rutile tin dioxide, Ta(Sn)–Zn(Sn) complex, most stable configuration of each charge state by DD-r²SCAN (remark: the supercell may bias an open shell's anisotropy; not checked against measurements) → lowest principal value of the elastic dipole (positive if it expands the crystal) (charge 0) -5.5 eV, middle principal value of the elastic dipole (positive if it expands the crystal) (charge 0) -2.6 eV, highest principal value of the elastic dipole (positive if it expands the crystal) (charge 0) 8.1 eV
a-In-Zn-O (cation ratio In:Zn = 2:1), Zn atom (bonded to 4 O; 2.61 Å from the defect) at interstitial H (charge -1; as a hydroxyl; nearest metals In at 2.4 Å, In at 2.5 Å, In at 2.6 Å, Zn at 2.6 Å and In at 2.9 Å) by LAK on r²SCAN geometries (remark: such values missed their lab check; a learned potential made the glass; the structure isn't a minimum in HSE06; it may ionize in a larger cell; metals trap two of the electrons, and in HSE06 such forms are almost never as stable as charge +1; includes a lasting rearrangement of the glass; the sign means little, as η is near 1) → quadrupole coupling C_Q of ⁶⁷Zn 16.1 MHz
aqueous reaction Si(NH2)2F-NHSiH3 + HF2⁻ (Si–N scission, SiN_x cluster model), extra explicit waters: 6, etchant: 1 M, mechanism: associative by PBE0-D3(BJ)/SMD//B3LYP-D4 (remark: this method missed its lab check; probably overstates the barrier, as another protonated group would leave first; another path, with a much lower barrier, may be taken instead; ωB97M-V's Si-N barriers are far below those from measured etch rates) → Gibbs energy barrier at 25 °C (largest rise from the reactants or any minimum reached first, even off the path) 60.3 kJ/mol, log10 of the Eyring rate per bond in s⁻¹ (25 °C, 1 mol/L of etchant) 2.2
the aqueous half-reaction [WOCl2(OH)(H2O)2] + e⁻ ⇌ [WCl2(OH)3(H2O)]⁻ by PBE0-D3(BJ)/SMD//B3LYP-D4 with no outer waters and a literature proton hydration energy (remark: the same calculation in ωB97M-V/SMD missed its lab check; the method's mean absolute error on like measurements is 0.38 V) → standard reduction potential vs SHE -0.71 V
a-In-Ga-O (cation ratio In:Ga = 1:2), O atom (bonded to 1 In and 2 Ga; 3.57 Å from the defect) at interstitial H (charge -1; as a hydroxyl; nearest metals In at 2.5 Å, In at 2.5 Å, In at 2.5 Å, Ga at 2.9 Å and Ga at 3.1 Å) by LAK on r²SCAN geometries (remark: such values missed their lab check; a learned potential made the glass; metals trap two of the electrons, and in HSE06 such forms are almost never as stable as charge +1; includes a lasting rearrangement of the glass) → quadrupole coupling C_Q of ¹⁷O 3.05 MHz
Si (silicon) [No. 227], ruthenium replacing silicon at the Frank partial dislocation bordering an inserted extra plane, Burgers vector 1/3⟨111⟩, line along ⟨110⟩, fault plane (111), core structure: 5/7 ring, with every atom fourfold, one defect per 15.4 Å of line by r²SCAN (remark: this method missed its lab check) → binding energy to the dislocation (positive if they attract, Fermi level 0.16 eV above the valence band) 0.99 eV, binding energy to the dislocation (positive if they attract, Fermi level 0.42 eV above the valence band) 0.99 eV
reaction CuCl* + H* → Cu* + HCl* on Al/Cu-terminated η2-CuAl(001) (axes b < c < a) by RPBE//rev-vdW-DF2 (remark: only an estimate, as no saddle converged; the top lies below the separated reactants or products) → activation barrier from the separately adsorbed reactants 1.75 eV
reaction TaBr* → Ta* + Br* on Al-terminated Al3Ta(110) precovered with 2.9 I per nm², 1.4 nm² surface supercell by optB88-vdW//rev-vdW-DF2 (remark: this method puts whole depositions too far uphill; an adsorbed state may be short-lived) → reaction energy (each species adsorbed separately) 0.10 eV
CdTe (cadmium telluride) [No. 216], pure shear stress on the (111) plane in the [-1-12] direction by r²SCAN → stiffness of the softest long-wavelength acoustic wave (at 21% shear strain) 1.6 GPa, stiffness of the softest long-wavelength acoustic wave (at 24.5% shear strain) 0.5 GPa
Cu (copper) [No. 225], randomly distributed Ta_Cu substitutional defects, defect-to-lattice-site ratio 2.9:100 by GGA-PBEsol → typical distance from Ta to the nearest Ta 3.97 Å, typical distance from Ta to the nearest Cu 2.57 Å, typical distance from Cu to the nearest Cu 2.50 Å
a-Ga-Zn-O (cation ratio Ga:Zn = 2:1), Ga atom (bonded to 4 O; 2.88 Å from the defect) at interstitial H (charge -1; as H on metal; nearest metals Ga at 1.6 Å, Ga at 2.5 Å, Ga at 2.9 Å, Ga at 3.0 Å and Ga at 3.2 Å) by HSE06 on r²SCAN geometries (remark: such values missed their lab check; a learned potential made the glass; usually not the lowest form at this charge) → quadrupole coupling C_Q of ⁷¹Ga 13.5 MHz
ordered Mg0.125Zn0.875Se [No. 216], K(i), chemically ordered alloy by DD-RSH-CAM → distance from the K atom to its nearest neighbour, Zn (charge +1) 2.75 Å
product complex for the gas-phase ligand-exchange reaction SiF2(CH3)2 + Al(CH3)3 → SiF(CH3)3 + Al(CH3)2F, spin multiplicity 1 by PW6B95-D3(BJ)//ωB97X-D3(BJ) (remark: not checked against measurements) → enthalpy at 298 K relative to the separated reactants -109.6 kJ/mol
reaction Rh(C2H4)2(Cp)* + O* → Rh(C2H4)2* + cyclo[CH(O)CHCHCHCH]* on Rh(100) by RPBE//rev-vdW-DF2 (remark: this method puts whole depositions too far uphill; an adsorbate's ring lies on the surface, and has nearly left its metal) → reaction energy (each species adsorbed separately) -0.73 eV
adsorbate-free Ir(111) surface, ordered monolayer of the phosphonic acid C12H27O3P (R-PO(OH)2 → RPO3* + H2, R = dodecyl) by r²SCAN+rVV10 on rev-vdW-DF2 geometries (remark: not checked against measurements; a thicker slab probably binds a little more strongly; a small difference, which magnifies errors) → reaction energy per added molecule (on going from 3.93 to 4.49 per nm², negative if favourable) -2.6 eV, reaction energy per added molecule (on going from 4.49 to 5.24 per nm², negative if favourable) -1.6 eV
H-terminated (111) face of diamond, reaction NH2(g) + H* → NH3(g) (abstraction by a radical) at a surface C atom, surface cell area 0.88 nm² by HSE06-D3(BJ)//r²SCAN+rVV10 (remark: r2SCAN+rVV10 missed its lab check on barriers) → activation barrier (from the adsorbed state) 0.18 eV, transition-state energy (relative to the separated reactants) 0.03 eV, reverse barrier (from the adsorbed products) 0.66 eV, overall barrier (largest rise from any state to a later one, desorption included) 0.22 eV
alpha-cristobalite SiO2 (101) surface carrying 4.9 × 10¹⁴ single silanols/cm², band of the Si-O stretch of OH bonded to Hf and Si (one mode per cell) at the reacting site after the step O-HfCl3* + H2O2 → O-HfCl2(OOH)* + HCl (earlier: HfCl4 binds at O-H and loses Cl as HCl), 1.6 nm² supercell by r²SCAN+rVV10 (remark: not checked against measurements; the product may have lower forms; less sure, as it couples to atoms that were held) → infrared intensity (per cell, field normal to the surface) 34 km/mol
heterobilayer of monolayer H-MoTe2 over a polar monolayer of CuBiP2S6, √3×√3 on 1×1 cells, rotated by 30°, the polar layer strained to fit, as the polar layer's dipole switches from away from H-MoTe2 to toward it by rev-vdW-DF2 (remark: not checked against measurements) → change in the electrostatic potential step (vacuum above minus below) 0.575 V, change in the valence band offset (H-MoTe2's edge minus the polar layer's) -0.279 eV, change in the conduction band offset (H-MoTe2's edge minus the polar layer's) -0.271 eV, change in the mean electrostatic potential at H-MoTe2's atoms relative to the polar layer's 0.317 V
the reaction SiH3Cl* → SiH2Cl* + H* on Sc/Si-terminated ScSi(010) (axes c < a < b) by harmonic transition-state theory on RPBE//rev-vdW-DF2 (remark: a lower path, on which other bonds change too, may exist; it probably has a faster way to split; only an estimate, as no saddle converged) → log10 of the forward rate constant in s⁻¹ (200 °C) 7.9, log10 of the forward rate constant in s⁻¹ (300 °C) 8.8, log10 of the forward rate constant in s⁻¹ (400 °C) 9.4, log10 of the backward rate constant in s⁻¹ (300 °C, per site at unit coverages) 4.3, log10 of the reaction probability per collision from the gas (300 °C) -1.7
diffusion of S along the Rh(111)–TaN(0001) coincidence boundary, with N-terminated WC-type TaN, periodic interface cell with 16:13 surface cells, 13.9° between the lattices, TaN strain 1.5% × 1.5% by r²SCAN (remark: this method missed its lab check; an idealized interface) → energy of the substitutional S above the most stable state of S there 0.00 eV, energy of the pair of substitutional S and a vacancy on Rh sites above the most stable state of S there 0.05 eV
AlN (aluminum nitride), Pd(Al), charge +2, spin 1/2, about Cs symmetry, nucleus: Al with 4 N at 1.86 to 1.90 Å, 3.21 Å from the atom with the most spin, mean of 2 alike by r²SCAN on HSE06 geometries (remark: the isotropic part lacks core polarization) → isotropic ²⁷Al hyperfine coupling a -2.38 MHz, axial ²⁷Al hyperfine coupling b (A∥ = a + 2b) 1.59 MHz
a parallel bilayer of GaSe-type AlTe in AbbA AbbA stacking, sites lettered from the bottom, anions in capitals by rev-vdW-DF2 (remark: not checked against measurements; sensitive to the choice of valence shells) → energy relative to AbbA BccB stacking 83.32 meV per unit cell, interlayer spacing between the facing atomic planes 4.216 Å
diffusion of the N self-interstitial along the Σ5 (310)[001] symmetric tilt grain boundary in rock-salt TiN by RPBE (remark: not checked against measurements) → segregation energy from the same defect in bulk TiN (negative if bound) -3.67 eV
freestanding Hf0.5Zr0.5O2 membrane with (011) faces and 4 cation layers, derived from the polar oIII polymorph (Pca2_1), polarization along the c axis, alternating Hf/Zr layers, per 37 Å² surface cell: 3 adsorbed H2O per side, 1 H⁺ moved from the positive to the negative side by one-shot HSE06 on r²SCAN+rVV10 orbitals and geometries (remark: not checked against measurements; some molecules are loosely bound and turn easily; sensitive to the arrangement of H; the k-mesh can miss a band edge) → electron affinity (polarization's negative face) 1.50 eV